Calculated properties

formula  symmetry  system  theory  D(E) averaged from about 0.2 eV below to about 0.2 eV above E_F [states/eV per atom]
cubic Pt₇Pd  Fm-3m  +0.75% biaxial strain parallel to (001)  HSE  0.981